According to ωB97M-V/SMD//B3LYP-D4, the first intermediate in the aqueous cleavage of the Si-Ge bond of SiH-Ge at a corner of a ten-atom cage cut from silicon and capped with H, as on a (111) face, with Si elsewhere (a cluster model of SiGe) by HF2⁻ (3 further explicit waters, etchant at 1 mol/L, associative path; at this point: adduct) has a Wiberg bond order between the central Si and the leaving Ge of 0.75, an IAO charge on the central Si atom of 0.38 e, an IAO partial charge of the leaving germanium atom of -0.09 e and a Wiberg bond index of the newly formed Si–F bond of 0.25.
At the ωB97M-V/SMD//B3LYP-D4 level, the first intermediate along the aqueous acid-hydrolysis pathway, with H3O⁺, for the Si-Ge bond of Si(OH)3-GeH3 (SiGe cluster) (3 further explicit waters, etchant at 1 mol/L, associative path; at this point: adduct) shows a Wiberg bond order between the central Si and the leaving Ge of 0.88, an IAO charge on the central Si atom of 1.55 e and an IAO partial charge of the leaving germanium atom of 0.14 e.
At the ωB97M-V/SMD//B3LYP-D4 level, the first transition state in the aqueous cleavage of the Si-Ge bond of Si(GeH3)(SiH3)(OH)-GeH3 (a cluster model of SiGe) by F⁻ (3 further explicit waters, etchant at 1 mol/L, associative path; at this point: Si-F forms) (remark: the vibrations don't confirm a saddle) shows a Wiberg bond order between the central Si and the leaving Ge of 0.91, an IAO charge on the central Si atom of 0.78 e, an IAO partial charge of the leaving germanium atom of 0.16 e and a Si-F WBO (bond being formed) of 0.24.
According to ωB97M-V/SMD//B3LYP-D4, the initial intermediate in aqueous-phase Si–Ge bond breaking by NH2O⁻ in the SiH(GeH3)(OH)–GeH3 cluster model of SiGe (3 further explicit waters, etchant at 1 mol/L, associative path; at this point: adduct) has a Wiberg bond order between the central Si and the leaving Ge of 0.89, an IAO charge on the central Si atom of 0.97 e and an IAO partial charge of the leaving germanium atom of 0.13 e.
According to ωB97M-V/SMD//B3LYP-D4, the second intermediate in the aqueous cleavage of the Si-Ge bond of SiH-Ge at a corner of a ten-atom cage cut from silicon and capped with H, as on a (111) face, with Si elsewhere (a cluster model of SiGe) by F⁻ (3 further explicit waters, etchant at 1 mol/L, associative path; at this point: with the bond broken and a new group on the center) has a Wiberg bond order between the central Si and the leaving Ge of 0.08, an IAO charge on the central Si atom of 0.66 e, an IAO partial charge of the leaving germanium atom of -0.30 e and a Wiberg bond index of the newly formed Si–F bond of 0.51.
According to ωB97M-V/SMD//B3LYP-D4, the first intermediate in the aqueous oxidation of the Si-Ge bond of Si(OH)2-Ge on an edge of a ten-atom cage cut from silicon and capped with H, as on a (100) face, with Si elsewhere (a cluster model of SiGe) by H2O2 (3 further explicit waters, etchant at 1 mol/L, multistep oxidation; at this point: adduct) has a Wiberg bond order between the central Si and the leaving Ge of 0.69, an IAO charge on the central Si atom of 1.27 e and an IAO partial charge of the leaving germanium atom of -0.26 e.
According to ωB97M-V/SMD//B3LYP-D4, the second TS in the oxidation of the Si-Ge linkage of the Si(OH)F2-GeH3 SiGe cluster by H2O2 in aqueous solution (3 further explicit waters, etchant at 1 mol/L, multistep oxidation; at this point: Ge-O forms, Si-Ge breaks, O-O breaks and H transfer) has a Wiberg bond order between the central Si and the leaving Ge of 0.65, an IAO charge on the central Si atom of 1.75 e and an IAO partial charge of the leaving germanium atom of 0.08 e.
At the ωB97M-V/SMD//B3LYP-D4 level, the initial intermediate in aqueous-phase Si–Ge bond breaking by NH2O⁻ in the Si(GeH3)2(OH)–GeH3 cluster model of SiGe (3 further explicit waters, etchant at 1 mol/L, associative path; at this point: adduct) shows a Wiberg bond order between the central Si and the leaving Ge of 0.67, an IAO charge on the central Si atom of 0.87 e and an IAO partial charge of the leaving germanium atom of -0.06 e.
At the ωB97M-V/SMD//B3LYP-D4 level, the intermediate in the aqueous oxidation of the Si-Ge bond of SiH2(OH)-GeH3 (a cluster model of SiGe) by H2O2 with NH3 (3 further explicit waters, etchant at 1 mol/L, its parts already together, multistep oxidation; at this point: adduct) shows a Wiberg bond order between the central Si and the leaving Ge of 0.89, an IAO charge on the central Si atom of 0.91 e and an IAO partial charge of the leaving germanium atom of 0.11 e.